Computed values

Formula; Space group; System; Theory; Remark; Result
InNiSn; F-43m; neutral Sn-on-In antisite, 24-atom cell; HSEsol; -; density of states within about 0.4 eV of the Fermi level 0.297 states/eV per atom
TiMo₂RuN₄; P-3m1; substitutional carbon on the nitrogen site (next to 3 Mo and 3 Ti), substituted fraction x = 1/16; hybrid DFT (HSE06); doubtful: the cells may differ in a second way, such as a distortion that only some of them made, so their differences needn't come from the stated change; density of states within about 0.4 eV of the Fermi level 0.403 states/eV per atom
Ru₇Co₃; P-6m2; -; vdW-DF2; -; "density of states within about 0.4 eV of the Fermi level 1.102 states/eV per atom; spin polarisation near the Fermi level -5.17 %; largest spin moment on one atom 1.075 μB"
dizirconium silicide; I4/mcm; -; DFT (r2SCAN); -; density of states within about 0.4 eV of the Fermi level 0.516 states/eV per atom
1T-titanium(IV) selenide; -; substitutional scandium on the titanium site, substituted fraction x = 1/9; hybrid DFT (HSE06); -; density of states within about 0.4 eV of the Fermi level 0.130 states/eV per atom
ZrTiTa₂Si₈; Pmm2; substitutional lead on the titanium site, substituted fraction x = 1/4; DFT-PBEsol; -; density of states within about 0.4 eV of the Fermi level 0.389 states/eV per atom
MgTi₂Rh₃; P4/mmm; neutral rhodium-site vacancy (next to 4 Mg, 6 Rh and 4 Ti), periodic cell with 24 atoms; WC; -; density of states within about 0.4 eV of the Fermi level 0.808 states/eV per atom
MoIr3; P63/mmc; Ti substituting for Mo, 1 in 6; TM; -; density of states within about 0.4 eV of the Fermi level 0.557 states/eV per atom
Nb₅Te₄; I4/m; substitutional arsenic on the niobium site (7-fold site), substituted fraction x = 1/15; hybrid DFT (HSE06); doubtful: the cells may differ in a second way, such as a distortion that only some of them made, so their differences needn't come from the stated change; density of states within about 0.4 eV of the Fermi level 0.350 states/eV per atom
Mo₃Cr; Pm-3n; neutral molybdenum-on-chromium antisite, periodic cell with 32 atoms; DFT-PBEsol; -; density of states within about 0.4 eV of the Fermi level 0.758 states/eV per atom
AgSn₂InTe₄; P2/m; neutral silver-site vacancy, periodic cell with 32 atoms; HISS; -; density of states within about 0.4 eV of the Fermi level 0.309 states/eV per atom
WRuCo₂; P4/mmm; -; hybrid DFT (HSE06); -; density of states within about 0.4 eV of the Fermi level 0.306 states/eV per atom
Ca₉In₄N; P-1; neutral native calcium interstitial, periodic cell with 28 atoms; r2SCAN+SOC; -; density of states within about 0.4 eV of the Fermi level 0.679 states/eV per atom
Ca₃Hf₂TaN₆; C2/m; substitutional tin on the hafnium site, substituted fraction x = 1/6; OFR2; -; density of states within about 0.4 eV of the Fermi level 0.171 states/eV per atom
Ti₈ZnSb₂; P-1; neutral titanium-site vacancy (site 2 of 4), periodic cell with 33 atoms; optB88-vdW; doubtful: the average over energy may be far from the value at the Fermi level itself, and can even change the other way; density of states within about 0.4 eV of the Fermi level 1.191 states/eV per atom
SnC4Si7; Cm; -; DFT (r2SCAN); -; density of states within about 0.4 eV of the Fermi level 0.238 states/eV per atom
SrCo₂Al₉; P6/mmm; substitutional iron on the cobalt site, substituted fraction x = 1/4; hybrid DFT (HSE06); -; density of states within about 0.4 eV of the Fermi level 0.198 states/eV per atom
Ca2In8Ga; Cmmm; -; DFT (r2SCAN); -; density of states within about 0.4 eV of the Fermi level 0.431 states/eV per atom
Nb₂MoSe₂Te₄; P3m1; substitutional sulfur on the selenium site (site 1 of 2), substituted fraction x = 1/8; DFT (LDA); doubtful: the cells may differ in a second way, such as a distortion that only some of them made, so their differences needn't come from the stated change; density of states within about 0.4 eV of the Fermi level 0.660 states/eV per atom
Sr₃Pd₂As₃; P2₁/m; neutral strontium-site vacancy (9-fold site), periodic cell with 32 atoms; DFT-PBEsol; -; density of states within about 0.4 eV of the Fermi level 0.443 states/eV per atom
Sc₂Zr₃Co₂; P-1; -; DFT-PBEsol; -; density of states within about 0.4 eV of the Fermi level 1.133 states/eV per atom
Ca₃GaN; Pm-3m; -; DFT (r2SCAN); -; density of states within about 0.4 eV of the Fermi level 0.636 states/eV per atom
SrGaSi; I41md; -; hybrid DFT (HSE06); -; density of states within about 0.4 eV of the Fermi level 0.345 states/eV per atom
LaMnSiN; P4/nmm; neutral silicon-site vacancy, periodic cell with 32 atoms; DFT-PBEsol; -; "density of states within about 0.4 eV of the Fermi level 0.505 states/eV per atom; spin polarisation near the Fermi level 7.44 %; net spin moment of the cell 6.301 μB; largest spin moment on one atom 1.587 μB"
Ti₂Al; P6₃/mmc; neutral titanium-site vacancy (14-fold site), periodic cell with 36 atoms; DFT (r2SCAN); -; density of states within about 0.4 eV of the Fermi level 0.935 states/eV per atom
Ca₂Cu₂AsSb; P-6m2; neutral arsenic-site vacancy, periodic cell with 24 atoms; r2SCAN+SOC; -; density of states within about 0.4 eV of the Fermi level 0.184 states/eV per atom
Sc₈TiC₆; P1; close dopant pair; DFT (r2SCAN); -; density of states within about 0.4 eV of the Fermi level 0.626 states/eV per atom
SrLa2Cu6; P6/mmm; -; rMS-RPBEl; -; density of states within about 0.4 eV of the Fermi level 0.596 states/eV per atom
Au₃Ag₂BiIn₂; Fmmm; -; DFT-PBEsol; -; "density of states within about 0.4 eV of the Fermi level 0.313 states/eV per atom; highest zone-centre vibration of the computed cell 153.4 cm⁻¹"
NbPd₉Ag₂; P4/mmm; substitutional cadmium on the silver site, substituted fraction x = 1/4; DFT-PBEsol; -; density of states within about 0.4 eV of the Fermi level 0.833 states/eV per atom
aluminium; I4/mmm; ruthenium at a substitutional site, 6.25% Ru doping; hybrid DFT (HSE06); -; density of states within about 0.4 eV of the Fermi level 0.380 states/eV per atom
Al₃N₂As; P6₃mc; neutral hydrogen at an interstitial site, periodic cell with 48 atoms; DFT (r2SCAN); -; density of states within about 0.4 eV of the Fermi level 0.066 states/eV per atom